Relaxed structures from a DFT study of CH4 adsorbed on Si-terminated IrSi(011) (axes b < a < c) precovered with 8.9 CH3 per nm²

They can include metastable forms and reference structures, such as a clean host or a free molecule. Learned potentials proposed many of the starting structures, and made any amorphous part.

A slab (C15H46Ir48Si48), relaxed in rev-vdW-DF2 with the first 48 atoms held:
157
Lattice="13.176 0 0 -5.5698 11.9409 0 0 0 27.5" pbc="T T F"
Si 6.923 2.416 6
Si -0.296 2.818 6
Si 2.237 5.401 6
Si 8.194 5.803 6
Si -2.449 8.386 6
Si 3.507 8.788 6
Si 6.04 11.371 6
Si -1.179 11.774 6
Ir 0.398 0.6 6.788
Ir 4.62 2.107 6.788
Ir 8.888 3.585 6.788
Ir -0.066 5.092 6.788
Ir 4.201 6.571 6.788
Ir 8.423 8.078 6.788
Ir -0.485 9.556 6.788
Ir 3.737 11.063 6.788
Ir 6.696 0.194 7.05
Ir 10.963 1.672 7.05
Ir 2.009 3.179 7.05
Ir 6.277 4.657 7.05
Ir -2.677 6.164 7.05
Ir 1.59 7.643 7.05
Ir 5.812 9.15 7.05
Ir -3.096 10.628 7.05
Si 2.703 0.961 7.837
Si 8.66 1.364 7.837
Si 11.193 3.947 7.837
Si 3.973 4.349 7.837
Si 6.506 6.932 7.837
Si -0.713 7.334 7.837
Si 1.82 9.917 7.837
Si 7.777 10.319 7.837
Si 12.434 0.724 8.916
Si 5.215 1.126 8.916
Si 7.747 3.709 8.916
Si 0.528 4.111 8.916
Si 3.061 6.694 8.916
Si 9.018 7.096 8.916
Si -1.625 9.68 8.916
Si 4.331 10.082 8.916
Ir 10.131 0.415 9.704
Ir 1.222 1.894 9.704
Ir 5.444 3.401 9.704
Ir 9.712 4.879 9.704
Ir 0.758 6.386 9.704
Ir 5.025 7.864 9.704
Ir -3.929 9.371 9.704
Ir 0.339 10.849 9.704
Ir 7.503 1.484 9.94
Ir -1.373 2.951 9.86
Ir 2.819 4.466 9.922
Ir 7.109 5.938 9.931
Ir -1.871 7.455 9.939
Ir 2.43 8.922 9.86
Ir 6.622 10.437 9.923
Ir -2.264 11.908 9.93
Si 3.498 2.271 10.688
Si 9.518 2.637 10.653
Si -1.193 5.243 10.691
Si 4.834 5.619 10.676
Si 7.3 8.241 10.689
Si 0.146 8.608 10.652
Si 2.61 11.214 10.691
Si -4.538 11.59 10.675
Si 0.099 2.029 11.88
Si 6.029 2.443 11.883
Si 8.601 5.027 11.877
Si 1.349 5.425 11.861
Si 3.903 8 11.881
Si -3.344 8.412 11.882
Si -0.771 10.998 11.877
Si 5.152 11.395 11.862
Ir 10.963 1.762 12.402
Ir 1.59 7.733 12.401
Ir 8.356 2.737 12.641
Ir 2.008 3.234 12.628
Ir 3.638 5.708 12.631
Ir -1.018 8.708 12.639
Ir 5.811 9.205 12.633
Ir 7.441 11.678 12.63
Ir 6.705 0.239 12.672
Ir 4.053 1.279 12.678
Ir -0.602 4.275 12.683
Ir 6.328 4.699 12.655
Ir -2.669 6.208 12.671
Ir 7.856 7.249 12.679
Ir 3.201 10.245 12.683
Ir -3.045 10.669 12.652
Si 9.087 0.573 13.571
Si 1.721 0.951 13.596
Si 4.341 3.521 13.62
Si 10.332 3.847 13.608
Si -0.286 6.545 13.569
Si 5.523 6.922 13.599
Si 8.146 9.492 13.62
Si 0.959 9.818 13.607
C 1.494 3.83 14.626
C 5.3 9.802 14.634
C 6.261 0.765 14.704
C 7.104 4.553 14.663
H 8.041 5.108 14.741
C -3.111 6.734 14.703
C -2.268 10.524 14.661
H -1.33 11.079 14.737
H 0.403 3.752 14.814
H 1.792 4.873 14.782
H 4.209 9.723 14.82
H 5.597 10.845 14.786
H 5.18 0.734 14.915
H 6.589 1.792 14.883
H 7.322 3.51 14.945
H 8.984 6.704 14.914
H -2.783 7.761 14.883
H -2.05 9.482 14.942
H 6.755 0.113 15.426
C 1.262 0.96 15.448
H 1.98 3.21 15.376
H 6.405 4.954 15.401
H -2.619 6.081 15.426
H 5.787 9.183 15.384
H -2.966 10.927 15.398
C 9.303 0.573 15.466
C 4.367 3.33 15.524
C 10.455 3.689 15.503
C -0.073 6.545 15.463
C 5.064 6.93 15.452
C 8.177 9.3 15.523
C 1.078 9.659 15.502
H 0.419 1.652 15.587
H 4.22 7.621 15.591
H 10.369 0.656 15.714
H 10.764 2.658 15.71
H 4.716 5.932 15.739
H 0.994 6.626 15.711
H 1.389 8.629 15.709
H -4.656 11.904 15.735
H 3.824 2.414 15.792
H 7.632 8.385 15.793
H 8.778 1.429 15.912
H 5.383 3.232 15.918
H -1.949 4.351 15.916
H -0.455 5.625 15.921
H -0.595 7.404 15.909
H -3.983 9.2 15.915
H 1.849 10.322 15.917
H 3.354 11.591 15.924
H 9.51 3.885 16.032
H 3.879 4.173 16.034
H 0.133 9.854 16.029
H 7.692 10.144 16.034
H 2.07 1.254 16.135
H 5.872 7.223 16.14
H 1.298 4.718 17.737
H 0.094 3.394 17.77
H 1.794 3.068 18.225
C 0.985 3.807 18.26
H 0.752 4.045 19.304

A slab (C15H46Ir48Si48), relaxed in rev-vdW-DF2 with the first 48 atoms held:
157
Lattice="13.176 0 0 -5.5698 11.9409 0 0 0 27.5" pbc="T T F"
Si 6.923 2.416 6
Si -0.296 2.818 6
Si 2.237 5.401 6
Si 8.194 5.803 6
Si -2.449 8.386 6
Si 3.507 8.788 6
Si 6.04 11.371 6
Si -1.179 11.774 6
Ir 0.398 0.6 6.788
Ir 4.62 2.107 6.788
Ir 8.888 3.585 6.788
Ir -0.066 5.092 6.788
Ir 4.201 6.571 6.788
Ir 8.423 8.078 6.788
Ir -0.485 9.556 6.788
Ir 3.737 11.063 6.788
Ir 6.696 0.194 7.05
Ir 10.963 1.672 7.05
Ir 2.009 3.179 7.05
Ir 6.277 4.657 7.05
Ir -2.677 6.164 7.05
Ir 1.59 7.643 7.05
Ir 5.812 9.15 7.05
Ir -3.096 10.628 7.05
Si 2.703 0.961 7.837
Si 8.66 1.364 7.837
Si 11.193 3.947 7.837
Si 3.973 4.349 7.837
Si 6.506 6.932 7.837
Si -0.713 7.334 7.837
Si 1.82 9.917 7.837
Si 7.777 10.319 7.837
Si 12.434 0.724 8.916
Si 5.215 1.126 8.916
Si 7.747 3.709 8.916
Si 0.528 4.111 8.916
Si 3.061 6.694 8.916
Si 9.018 7.096 8.916
Si -1.625 9.68 8.916
Si 4.331 10.082 8.916
Ir 10.131 0.415 9.704
Ir 1.222 1.894 9.704
Ir 5.444 3.401 9.704
Ir 9.712 4.879 9.704
Ir 0.758 6.386 9.704
Ir 5.025 7.864 9.704
Ir -3.929 9.371 9.704
Ir 0.339 10.849 9.704
Ir 7.508 1.483 9.938
Ir 11.794 2.956 9.937
Ir 2.819 4.462 9.933
Ir 7.112 5.944 9.931
Ir -1.872 7.453 9.926
Ir 2.43 8.92 9.859
Ir 6.619 10.444 9.931
Ir -2.258 11.904 9.861
Si 3.504 2.254 10.688
Si 9.516 2.635 10.685
Si -1.195 5.26 10.694
Si 4.833 5.62 10.673
Si 7.293 8.247 10.689
Si 0.144 8.61 10.65
Si 2.614 11.212 10.691
Si -4.537 11.591 10.655
Si 0.106 2.031 11.865
Si 6.058 2.453 11.87
Si 8.61 5.034 11.877
Si 1.355 5.408 11.87
Si 3.903 8.008 11.883
Si -3.355 8.399 11.875
Si -0.775 10.982 11.889
Si 5.138 11.413 11.87
Ir 1.583 7.73 12.394
Ir -3.095 10.707 12.409
Ir 6.696 0.238 12.635
Ir 6.333 4.705 12.634
Ir 3.638 5.712 12.633
Ir -1.053 8.719 12.627
Ir 5.812 9.218 12.642
Ir 7.471 11.683 12.636
Ir 4.091 1.283 12.678
Ir 11.028 1.706 12.662
Ir 8.381 2.736 12.671
Ir 2.007 3.202 12.658
Ir -0.611 4.276 12.681
Ir -2.659 6.232 12.675
Ir 7.854 7.257 12.68
Ir 3.182 10.233 12.686
Si 9.018 0.539 13.633
Si 1.852 0.847 13.598
Si 4.348 3.539 13.614
Si 10.285 3.94 13.642
Si -0.269 6.557 13.565
Si 5.523 6.925 13.602
Si 8.187 9.517 13.575
Si 0.923 9.811 13.596
C 6.042 0.695 14.634
C 11.865 1.462 14.628
C 7.107 4.566 14.634
H -0.389 2.039 14.728
C 1.454 3.744 14.655
H 8.017 5.166 14.706
C -3.005 6.879 14.694
C 5.306 9.769 14.655
H 4.956 0.511 14.783
H 0.354 3.84 14.77
H -2.712 7.933 14.786
H 5.477 10.837 14.798
H 12.11 0.411 14.862
H 6.245 1.746 14.856
H 7.368 3.527 14.905
H 1.878 4.727 14.889
H 4.243 9.566 14.882
H 9.105 6.805 14.962
H 6.549 0.085 15.381
H 11.167 1.805 15.391
H 1.778 3.02 15.404
H 6.403 4.934 15.38
H -2.434 6.293 15.414
H 5.903 9.221 15.388
C 9.013 0.442 15.541
C 1.918 0.608 15.49
C 4.361 3.399 15.52
C -0.029 6.485 15.457
C 5.132 6.928 15.469
C 8.359 9.47 15.475
C 0.84 9.671 15.49
C 10.174 3.917 15.553
H -3.123 11.598 15.645
H 1.045 6.531 15.69
H 4.293 7.613 15.65
H 1.13 8.645 15.737
H 3.895 2.45 15.806
H 4.806 5.93 15.777
H -3.758 9.523 15.761
H 0.92 0.527 15.942
H 9.709 2.983 15.89
H 5.367 3.402 15.949
H 9.566 4.739 15.944
H -0.432 5.556 15.881
H -0.525 7.333 15.946
H 7.941 8.539 15.883
H -0.181 9.847 15.866
H 7.839 10.321 15.935
H 2.968 11.447 15.856
H 10.015 0.448 15.979
H 8.44 1.277 15.972
H 2.468 1.384 16.035
H 11.174 3.989 16.009
H 3.784 4.211 15.986
H 1.524 10.339 16.026
H 5.975 7.233 16.108
H -0.539 2.27 17.418
H 0.46 3.743 17.611
C 0.057 2.861 18.124
H 0.885 2.251 18.503
H -0.576 3.181 18.96

A slab (C15H46Ir48Si48), relaxed in rev-vdW-DF2 with the first 48 atoms held:
157
Lattice="13.176 0 0 -5.5698 11.9409 0 0 0 27.5" pbc="T T F"
Si 6.923 2.416 6
Si -0.296 2.818 6
Si 2.237 5.401 6
Si 8.194 5.803 6
Si -2.449 8.386 6
Si 3.507 8.788 6
Si 6.04 11.371 6
Si -1.179 11.774 6
Ir 0.398 0.6 6.788
Ir 4.62 2.107 6.788
Ir 8.888 3.585 6.788
Ir -0.066 5.092 6.788
Ir 4.201 6.571 6.788
Ir 8.423 8.078 6.788
Ir -0.485 9.556 6.788
Ir 3.737 11.063 6.788
Ir 6.696 0.194 7.05
Ir 10.963 1.672 7.05
Ir 2.009 3.179 7.05
Ir 6.277 4.657 7.05
Ir -2.677 6.164 7.05
Ir 1.59 7.643 7.05
Ir 5.812 9.15 7.05
Ir -3.096 10.628 7.05
Si 2.703 0.961 7.837
Si 8.66 1.364 7.837
Si 11.193 3.947 7.837
Si 3.973 4.349 7.837
Si 6.506 6.932 7.837
Si -0.713 7.334 7.837
Si 1.82 9.917 7.837
Si 7.777 10.319 7.837
Si 12.434 0.724 8.916
Si 5.215 1.126 8.916
Si 7.747 3.709 8.916
Si 0.528 4.111 8.916
Si 3.061 6.694 8.916
Si 9.018 7.096 8.916
Si -1.625 9.68 8.916
Si 4.331 10.082 8.916
Ir 10.131 0.415 9.704
Ir 1.222 1.894 9.704
Ir 5.444 3.401 9.704
Ir 9.712 4.879 9.704
Ir 0.758 6.386 9.704
Ir 5.025 7.864 9.704
Ir -3.929 9.371 9.704
Ir 0.339 10.849 9.704
Ir 7.509 1.484 9.938
Ir 11.795 2.957 9.937
Ir 2.819 4.462 9.933
Ir 7.112 5.943 9.931
Ir -1.872 7.453 9.927
Ir 2.43 8.92 9.858
Ir 6.619 10.444 9.93
Ir -2.258 11.904 9.861
Si 3.504 2.253 10.69
Si 9.516 2.635 10.685
Si -1.195 5.26 10.695
Si 4.833 5.619 10.673
Si 7.293 8.247 10.688
Si 0.144 8.611 10.651
Si 2.613 11.213 10.69
Si -4.537 11.591 10.655
Si 0.107 2.032 11.866
Si 6.059 2.453 11.871
Si 8.612 5.035 11.877
Si 1.356 5.406 11.871
Si 3.903 8.007 11.882
Si -3.354 8.4 11.876
Si -0.776 10.982 11.889
Si 5.139 11.415 11.869
Ir 1.584 7.729 12.391
Ir -3.095 10.707 12.41
Ir 6.696 0.238 12.635
Ir 6.334 4.706 12.634
Ir 3.639 5.711 12.633
Ir -1.051 8.72 12.629
Ir 5.812 9.219 12.638
Ir 7.472 11.684 12.636
Ir 4.092 1.284 12.68
Ir 11.029 1.708 12.664
Ir 8.382 2.737 12.671
Ir 2.008 3.202 12.663
Ir -0.611 4.276 12.682
Ir -2.658 6.234 12.677
Ir 7.853 7.257 12.678
Ir 3.184 10.234 12.684
Si 9.017 0.54 13.632
Si 1.852 0.847 13.599
Si 4.351 3.54 13.615
Si 10.286 3.941 13.643
Si -0.267 6.556 13.565
Si 5.524 6.925 13.601
Si 8.183 9.517 13.573
Si 0.928 9.809 13.595
C 6.038 0.688 14.635
C 11.865 1.462 14.63
C 7.112 4.569 14.633
H -0.389 2.04 14.73
C 1.458 3.741 14.664
H 8.023 5.166 14.703
C -3 6.885 14.695
C 5.301 9.77 14.651
H 4.951 0.507 14.78
H 0.359 3.842 14.778
H -2.712 7.941 14.783
H 5.472 10.839 14.794
H 12.114 0.41 14.86
H 6.243 1.738 14.861
H 7.369 3.529 14.906
H 1.886 4.721 14.899
H 4.238 9.567 14.876
H 9.111 6.807 14.968
H 6.541 0.074 15.381
H 11.17 1.801 15.396
H 1.78 3.014 15.412
H 6.41 4.94 15.38
H -2.423 6.303 15.415
H 5.897 9.223 15.384
C 9.01 0.445 15.54
C 1.918 0.608 15.492
C 4.368 3.402 15.521
C -0.018 6.488 15.456
C 5.133 6.93 15.468
C 8.348 9.472 15.471
C 0.864 9.661 15.489
C 10.178 3.919 15.554
H 4.292 7.614 15.649
H -3.163 11.577 15.645
H 1.057 6.527 15.681
H 1.176 8.638 15.727
H 3.903 2.454 15.81
H 4.809 5.932 15.777
H -3.77 9.524 15.758
H 9.705 2.989 15.892
H 5.376 3.404 15.947
H 9.579 4.746 15.948
H -0.425 5.563 15.887
H -0.503 7.342 15.943
H 7.929 8.541 15.88
H -0.155 9.813 15.875
H 7.83 10.324 15.93
H 2.968 11.448 15.856
H 10.012 0.455 15.98
H 0.921 0.571 15.953
H 8.434 1.278 15.969
H 2.508 1.36 16.027
H 11.18 3.98 16.007
H 3.794 4.214 15.987
H 1.539 10.339 16.023
H 5.976 7.238 16.107
H -2.291 8.343 17.419
H -1.994 10.097 17.64
C -2.028 9.123 18.144
H -1.046 8.903 18.58
H -2.786 9.152 18.936

A slab (C14H42Ir48Si48), relaxed in rev-vdW-DF2 with the first 48 atoms held:
152
Lattice="13.176 0 0 -5.5698 11.9409 0 0 0 27.5" pbc="T T F"
Si 6.923 2.416 6
Si -0.296 2.818 6
Si 2.237 5.401 6
Si 8.194 5.803 6
Si -2.449 8.386 6
Si 3.507 8.788 6
Si 6.04 11.371 6
Si -1.179 11.774 6
Ir 0.398 0.6 6.788
Ir 4.62 2.107 6.788
Ir 8.888 3.585 6.788
Ir -0.066 5.092 6.788
Ir 4.201 6.571 6.788
Ir 8.423 8.078 6.788
Ir -0.485 9.556 6.788
Ir 3.737 11.063 6.788
Ir 6.696 0.194 7.05
Ir 10.963 1.672 7.05
Ir 2.009 3.179 7.05
Ir 6.277 4.657 7.05
Ir -2.677 6.164 7.05
Ir 1.59 7.643 7.05
Ir 5.812 9.15 7.05
Ir -3.096 10.628 7.05
Si 2.703 0.961 7.837
Si 8.66 1.364 7.837
Si 11.193 3.947 7.837
Si 3.973 4.349 7.837
Si 6.506 6.932 7.837
Si -0.713 7.334 7.837
Si 1.82 9.917 7.837
Si 7.777 10.319 7.837
Si 12.434 0.724 8.916
Si 5.215 1.126 8.916
Si 7.747 3.709 8.916
Si 0.528 4.111 8.916
Si 3.061 6.694 8.916
Si 9.018 7.096 8.916
Si -1.625 9.68 8.916
Si 4.331 10.082 8.916
Ir 10.131 0.415 9.704
Ir 1.222 1.894 9.704
Ir 5.444 3.401 9.704
Ir 9.712 4.879 9.704
Ir 0.758 6.386 9.704
Ir 5.025 7.864 9.704
Ir -3.929 9.371 9.704
Ir 0.339 10.849 9.704
Ir 7.502 1.484 9.939
Ir -1.373 2.952 9.86
Ir 2.819 4.466 9.923
Ir 7.109 5.938 9.931
Ir -1.871 7.455 9.939
Ir 2.43 8.922 9.86
Ir 6.622 10.437 9.923
Ir -2.264 11.908 9.931
Si 3.497 2.271 10.689
Si 9.519 2.637 10.652
Si -1.193 5.244 10.69
Si 4.834 5.619 10.676
Si 7.3 8.241 10.689
Si 0.146 8.607 10.652
Si 2.61 11.214 10.691
Si -4.538 11.59 10.676
Si 0.1 2.029 11.881
Si 6.029 2.442 11.882
Si 8.601 5.027 11.877
Si 1.349 5.424 11.862
Si 3.903 8 11.881
Si -3.344 8.413 11.882
Si -0.771 10.997 11.877
Si 5.152 11.395 11.862
Ir 10.963 1.762 12.401
Ir 1.59 7.732 12.402
Ir 8.356 2.737 12.64
Ir 2.008 3.234 12.633
Ir 3.639 5.708 12.631
Ir -1.017 8.707 12.639
Ir 5.812 9.205 12.633
Ir 7.442 11.678 12.631
Ir 6.705 0.238 12.671
Ir 4.053 1.278 12.678
Ir -0.602 4.274 12.683
Ir 6.328 4.699 12.653
Ir -2.668 6.209 12.671
Ir 7.856 7.249 12.678
Ir 3.201 10.245 12.683
Ir -3.045 10.669 12.653
Si 9.087 0.573 13.57
Si 1.721 0.951 13.598
Si 4.343 3.521 13.62
Si 10.332 3.847 13.607
Si -0.286 6.544 13.57
Si 5.524 6.922 13.599
Si 8.146 9.492 13.62
Si 0.959 9.817 13.607
C 1.496 3.832 14.633
C 5.3 9.802 14.633
C 6.263 0.764 14.703
C 7.105 4.553 14.662
H 8.043 5.107 14.738
C -3.111 6.734 14.702
C -2.268 10.524 14.661
H -1.33 11.079 14.738
H 0.405 3.752 14.819
H 1.792 4.875 14.786
H 4.209 9.723 14.819
H 5.596 10.845 14.786
H 5.181 0.734 14.914
H 6.591 1.791 14.883
H 7.322 3.51 14.943
H 8.983 6.706 14.913
H -2.782 7.761 14.883
H -2.049 9.481 14.942
H 6.755 0.111 15.425
H 1.984 3.213 15.383
H 6.407 4.955 15.399
H -2.62 6.081 15.425
H 5.787 9.183 15.384
H -2.966 10.925 15.399
C 9.302 0.572 15.465
C 1.263 0.96 15.451
C 4.373 3.329 15.523
C 10.452 3.688 15.501
C -0.072 6.542 15.465
C 5.065 6.93 15.451
C 8.177 9.3 15.523
C 1.078 9.659 15.501
H 0.418 1.65 15.591
H 4.221 7.621 15.591
H 10.369 0.656 15.713
H 10.767 2.658 15.707
H 4.718 5.932 15.738
H 0.995 6.626 15.714
H 1.384 8.627 15.709
H -4.653 11.903 15.739
H 3.829 2.414 15.793
H 7.633 8.385 15.793
H 8.778 1.429 15.912
H 5.39 3.23 15.915
H -1.957 4.353 15.918
H -0.451 5.62 15.922
H -0.596 7.399 15.912
H -3.983 9.2 15.915
H 1.852 10.318 15.916
H 3.353 11.591 15.923
H 9.505 3.876 16.028
H 3.888 4.173 16.034
H 0.133 9.859 16.028
H 7.692 10.143 16.034
H 2.071 1.255 16.138
H 5.873 7.224 16.138
